{"compound": "pristine TiN(100)", "system": "surface Ti atom (bonded to 5 N, and to Cl of the adsorbate; 0.1 Å below the adsorbate-free surface's top heavy atom; one of 3 alike) beside intact adsorbed Si(nPr)Cl3, coverage 0.86 per nm²", "method": "PBEsol ΔSCF on r2SCAN+rVV10 geometries", "remark": "its lab check passed, but had no case like this; at best metastable, as a reacted form is lower; a bond of the surface opens", "Ti 2p3/2 binding energy shift relative to the substrate peak [eV]": 0.06}
{"compound": "crystalline HfCl4", "system": "chain structure, space group P2/c, 2 formula units per primitive cell", "method": "r2SCAN-D4//rev-vdW-DF2", "remark": "the same calculation in rev-vdW-DF2 missed its lab check on differences between like compounds; melting and decomposition are ignored", "decadic logarithm of the saturation pressure p_sat in Pa at 25 °C": 0.0, "decadic logarithm of the saturation pressure p_sat in Pa at 75 °C": 2.1, "decadic logarithm of the saturation pressure p_sat in Pa at 125 °C": 3.7, "decadic logarithm of the saturation pressure p_sat in Pa at 175 °C": 4.9, "solid–vapour equilibrium temperature at 1 Torr [K]": 349}
{"compound": "amorphous phase of InGaZnO4 (3 K/ps quench)", "system": "Ga atom (bonded to 5 O; 3.85 Å from the defect) at an O vacancy (charge 0; the missing O was bonded to 3 In; nearest metals In at 1.7 Å, In at 2.1 Å, In at 2.4 Å, Ga at 2.9 Å and Ga at 3.5 Å)", "method": "LAK on r2SCAN geometries", "remark": "such values missed their lab check; a learned potential made the glass", "⁷¹Ga quadrupolar coupling constant C_Q [MHz]": 6.6}
{"compound": "SrPtSb", "space_group": "P-6m2", "system": "r2SCAN structure", "method": "LAK", "remark": "without dispersion, so weakly bound layers or chains may lie too far apart", "Fermi velocity averaged over the Fermi surface [×10⁵ m/s]": 7.74}
{"compound": "tungsten diphosphide (WP2)", "space_group": "Cmc21", "system": "r2SCAN structure, axes a < c < b", "method": "HSE06 + Boltzmann transport with a constant mean free path", "remark": "not checked against measurements", "orbital magnetoresistance with the field perpendicular to the current (three-axis average, field × mean free path = 100 T nm) [%]": 0.64, "orbital magnetoresistance with the field perpendicular to the current (three-axis average, field × mean free path = 1000 T nm) [%]": 35, "longitudinal Lorentz-force magnetoresistance Δρ/ρ_0 (three-axis mean, B × mean free path = 100 T nm) [%]": 0.11, "longitudinal Lorentz-force magnetoresistance Δρ/ρ_0 (three-axis mean, B × mean free path = 1000 T nm) [%]": 5.5}
{"compound": "decomposition of SiCl4* to SiCl3* + Cl* over silicon-terminated C54 TiSi2(111) with additional preadsorbed silicon (8.8 atoms/nm²)", "system": "1.36 nm² cell", "method": "rev-vdW-DF2", "remark": "this method missed its lab check on clean surfaces' barriers; DFT didn't follow the whole path; it binds differently on the clean surface", "TS energy shift, covered minus clean surface, gas-referenced [eV]": 0.02}
{"compound": "amorphous SiO2 with 4.1 OH/nm²", "system": "reaction [C2H3O2]* + Ta(NMe2)5 → NMe2* + [C2H3O2]Ta(NMe2)4 (Ta(NMe2)5 = pentakis(dimethylamido)tantalum) at a full inhibitor layer of acetic acid (bound by AcOH + OH* → C2H3O2* + H2O; 3.4 per nm²), less one molecule per cell,, 1.45 nm² cell", "method": "r2SCAN+rVV10", "remark": "an unconfirmed saddle; one patch of a glass that a learned potential made; the slab has a lower form", "q_Bader of the reacting Si atom at the transition state [e]": 3.26, "q_Bader of the reacting O atom at the transition state [e]": -1.29, "q_Bader of the reacting Ta atom at the transition state [e]": 2.71, "q_Bader of the reacting N atom at the transition state [e]": -1.44}
{"compound": "N at the Σ17 (530)[001] symmetric tilt grain boundary in bcc Mo", "system": "interstitial, 1.15 solute atoms per nm²", "method": "LAK + Landauer transport", "remark": "the same calculation in r2SCAN missed its lab check on pure metals' clean boundaries; may not be converged", "increase in resistance-area product over the clean boundary [fΩ m²]": 0.036, "specific resistance [fΩ m²]": 0.972, "average reflection probability R [%]": 52.9, "area-normalised Landauer conductance, G/A [×10¹⁵ S/m²]": 0.5440}
{"compound": "a single Cu adatom at an A step (with a square microfacet) of Rh(111)", "method": "RPBE", "remark": "the same calculation in r2SCAN+rVV10 missed its lab check on barriers", "E_d on the upper terrace (hop mechanism) [eV]": 0.098, "E_a for hopping along the step foot [eV]": 0.426, "downhill hopping barrier across the step, from the upper edge [eV]": 0.328, "Ehrlich–Schwöbel barrier via hopping (saddle-point energy at the step minus that on the terrace) [eV]": 0.251, "step-descent barrier by exchange, from the upper step edge [eV]": 0.785, "Ehrlich–Schwoebel barrier for exchange (step-descent saddle energy minus terrace saddle energy) [eV]": 0.708}
{"compound": "pristine RuAl(110)", "system": "F atom (in C4F3; bonded to C; F-C 1.31 Å; one of 2 alike) of reacted hexafluorobutadiene (split into 3 × F (on Al and Ru) and C4F3 (on Al and Ru)), coverage 1.00 per nm²", "method": "r2SCAN+rVV10", "remark": "other products may be lower", "height above the topmost non-hydrogen atom of the adsorbate-free surface [angstrom]": 3.9}
{"compound": "gaseous SiCl(NH2)2⁺", "system": "singlet, cation of: diamidochlorosilicon", "method": "ωB97X-D3(BJ)", "Si–Cl separation [angstrom]": 1.959, "distance from central Si to ligand N [angstrom]": 1.639, "θ(Cl–Si–N) [degrees]": 119, "N-Si-N bond angle [degrees]": 122}
{"compound": "aqueous conversion of [Ru(C5H8NO4)(OH)(H2O)3]⁺ (octahedral, doublet, ligand bound by 1 amine N and 1 carboxyl O, protonated at carboxyl O) to [Ru(C5H7NO4)(H2O)3]⁺ (octahedral, doublet, ligand bound by 1 amine N and 2 carboxyl O)", "system": "balanced by liquid water; ligand, in any protonation state: L-glutamate", "method": "ωB97M-V/SMD//B3LYP-D4 with no outer waters", "remark": "not checked against measurements", "ΔG⦵ at 25 °C [kJ mol⁻¹]": -6.0}
{"compound": "nitrogen occupying one sulfur site in a single layer of 2H-WS2 in vacuum with both in-plane lattice constants reduced by 2%", "method": "r2SCAN+rVV10", "equilibrium charge state at midgap [e]": -1}
{"compound": "(110)-oriented silicon terminated with one hydrogen per topmost surface atom", "system": "reaction Si-H* + MoO2Cl2 → Si-MoO2Cl* + HCl, 1.25 nm² cell, gas at 10 Pa", "method": "transition-state theory on r2SCAN+rVV10", "remark": "this method missed its lab check on sticking probabilities; a higher saddle may lie on the way; a spin crossing wasn't calculated; from a constrained structure, not a true saddle; with estimated vibrations", "Arrhenius activation energy of the reaction from the adsorbed state at 250 °C [eV]": 0.87, "log10(A / s⁻¹) for the reaction from the adsorbed state at 250 °C": 11.8, "lg(k/s⁻¹) for the reaction starting from the adsorbed state, 250 °C": 3.4, "log10 of the reaction probability per surface collision at 250 °C": -10.6}
{"compound": "the aqueous half-reaction [Cu(C2H4N4)(H2O)5]²⁺ + e⁻ ⇌ [Cu(C2H4N4)(H2O)2]⁺ + 3 H2O", "system": "ligand, in any protonation state: 3-amino-1,2,4-triazole", "method": "ωB97M-V/SMD//B3LYP-D4 with 12 explicit outer waters", "remark": "the method's mean absolute error on like measurements is 0.19 V; a structure keeps a stray imaginary mode", "standard reduction potential E° versus the standard hydrogen electrode [V]": 0.25}
{"compound": "carborundum (SiC)", "space_group": "P63mc", "system": "B on Si's site at the C core of the basal 90° Shockley partial, 4H polytype, Burgers vector 1/3⟨1-100⟩, line along ⟨11-20⟩, glide plane (0001), core structure: glide set, with the double-period reconstruction, one defect per 12.3 Å of line", "method": "DFT (r2SCAN)", "shortest interatomic distance to B at the core in charge state -1 [angstrom]": 1.69, "q_Löwdin(B) at the dislocation core, defect charge q = -1 [e]": 0.09, "distance of the lowest-energy site from the dislocation core centre, charge state -1 [angstrom]": 3.2, "excess Voronoi volume, in the undecorated dislocation core, of the lowest-energy site for defect charge -1 [%]": -5.8}